Calculated properties

DFT (r2SCAN) gives an In atom (bonded to 6 O; 3.83 Å from the defect) at an O vacancy holding one H (charge -1; as H on metal; the missing O was bonded to 1 In, 1 Ga and 2 Zn; nearest metals Zn at 1.7 Å, Zn at 1.8 Å, Ga at 1.8 Å, In at 2.6 Å and Zn at 3.3 Å) in a-InGaZnO$_{4}$ (cooling rate 270 K/ps) (remark: such values missed their lab check, which had only other elements; a learned potential made the glass; it may ionize in a larger cell; metals trap two of the electrons, and in HSE06 such forms are almost never as stable as charge +1) a ¹¹⁵In quadrupolar coupling constant C_Q of -187 MHz and a η$_{Q}$ of 0.77. DFT (r2SCAN) gives an In atom (bonded to 6 O; 3.79 Å from the defect) at an O vacancy (charge 0; the missing O was bonded to 4 In; nearest metals In at 1.6 Å, In at 1.8 Å, In at 2.4 Å, In at 2.5 Å and In at 3.7 Å) in amorphous In2O3 (remark: such values missed their lab check, which had only other elements; a learned potential made the glass) a ¹¹⁵In quadrupolar coupling constant C_Q of 153 MHz and a η$_{Q}$ of 0.28. DFT (r2SCAN) gives an In atom (bonded to 5 O and 1 H; to 5 O without the defect; 2.04 Å from the defect) at interstitial H (charge -1; as H on metal; nearest metals In at 1.9 Å, In at 2.0 Å, Ga at 2.8 Å, Ga at 3.2 Å and In at 3.4 Å) in amorphous In-Ga-O with In:Ga = 3:1 (remark: such values missed their lab check, which had only other elements; a learned potential made the glass; usually not the lowest form at this charge) a ¹¹⁵In quadrupolar coupling constant C_Q of -165 MHz and a η$_{Q}$ of 0.55. LAK on r²SCAN geometries predicts that an In atom (neighbours O at 2.06, 2.09, 2.12, 2.19 and 2.32 Å; nearest metal In at 3.06 Å; 2.27 Å from the defect) at an O vacancy (charge +2; the missing O was bonded to 3 In; nearest metals In at 2.3 Å, In at 2.6 Å, In at 2.6 Å, Zn at 2.9 Å and In at 2.9 Å) in amorphous InGaZnO_x (In/Ga/Zn molar ratio 5/1/3) (remark: such values missed their lab check, which had only other elements; a learned potential made the glass) has a ¹¹⁵In quadrupolar coupling constant C_Q of -213 MHz and a η$_{Q}$ of 0.40. DFT (r2SCAN) gives an In atom (bonded to 6 O; 3.44 Å from the defect) at interstitial H (charge +1; as a hydroxyl; nearest metals Zn at 2.3 Å, Zn at 2.5 Å, Ga at 2.5 Å, In at 2.9 Å and Ga at 3.0 Å) in amorphous InGaZnO_x (In/Ga/Zn molar ratio 1/1/2) (remark: such values missed their lab check, which had only other elements; a learned potential made the glass) a ¹¹⁵In quadrupolar coupling constant C_Q of -174 MHz and a η$_{Q}$ of 0.39. HSE06 on r²SCAN geometries predicts that an In atom (bonded to 5 O; 2.47 Å from the defect) at an O vacancy holding two H (charge +2; as one H on metal and a hydroxyl; the missing O was bonded to 1 In and 3 Zn; nearest metals Zn at 1.7 Å, Zn at 2.2 Å, Zn at 2.2 Å, In at 2.5 Å and Zn at 3.0 Å) in amorphous InGaZnO_x (In/Ga/Zn molar ratio 2/1/3) (remark: such values missed their lab check, which had only other elements; a learned potential made the glass) has a ¹¹⁵In quadrupolar coupling constant C_Q of 405 MHz. HSE06 on r²SCAN geometries predicts that an In atom (bonded to 6 O at 2.15 to 2.31 Å) in amorphous InGaZnO_x (In/Ga/Zn molar ratio 4/1/1) (defect-free, quenched sample 1) (remark: such values missed their lab check, which had only other elements; a learned potential made the glass) has a ¹¹⁵In quadrupolar coupling constant C_Q of -174 MHz. DFT (r2SCAN) predicts that an In atom (bonded to 4 O; to 5 O without the defect; 2.58 Å from the defect) at an O vacancy (charge 0; the missing O was bonded to 3 In and 1 Zn; nearest metals In at 1.8 Å, In at 2.0 Å, Zn at 2.1 Å, In at 2.6 Å and Ga at 3.3 Å) in amorphous In-Ga-Zn oxide (In:Ga:Zn = 2:1:1) (remark: such values missed their lab check, which had only other elements; a learned potential made the glass) has a ¹¹⁵In quadrupolar coupling constant C_Q of -202 MHz and a η$_{Q}$ of 0.70. HSE06 on r²SCAN geometries gives an In atom (bonded to 6 O at 2.13 to 2.50 Å) in amorphous In-Zn-O with In:Zn = 1:1 (defect-free, quenched sample 1) (remark: such values missed their lab check, which had only other elements; a learned potential made the glass) a ¹¹⁵In quadrupolar coupling constant C_Q of -136 MHz. HSE06 on r²SCAN geometries predicts that an In atom (bonded to 5 O at 1.99 to 2.26 Å) in amorphous InGaZnO_x (In/Ga/Zn molar ratio 10/1/1) (defect-free, quenched sample 4) (remark: such values missed their lab check, which had only other elements; a learned potential made the glass) has a ¹¹⁵In quadrupolar coupling constant C_Q of -279 MHz. LAK on r²SCAN geometries gives an In atom (neighbours O at 2.06, 2.06, 2.11 and 2.14 Å; nearest metal Zn at 3.19 Å; 2.31 Å from the defect) at an O vacancy (charge +2; the missing O was bonded to 2 In and 1 Ga; nearest metals In at 2.3 Å, In at 2.4 Å, Ga at 2.6 Å, Zn at 3.4 Å and Ga at 3.5 Å) in amorphous InGaZnO_x (In/Ga/Zn molar ratio 3/1/2) (remark: such values missed their lab check, which had only other elements; a learned potential made the glass) a ¹¹⁵In quadrupolar coupling constant C_Q of 178 MHz and a η$_{Q}$ of 0.50. HSE06 on r²SCAN geometries predicts that an In atom (bonded to 6 O; 3.98 Å from the defect) at an O vacancy holding one H (charge +1; as H on metal; the missing O was bonded to 1 In and 2 Ga; nearest metals Ga at 2.1 Å, Ga at 2.5 Å, In at 3.1 Å, Ga at 3.2 Å and Ga at 3.6 Å) in amorphous In-Ga-O with In:Ga = 2:1 (remark: such values missed their lab check, which had only other elements; a learned potential made the glass) has a ¹¹⁵In quadrupolar coupling constant C_Q of 130 MHz.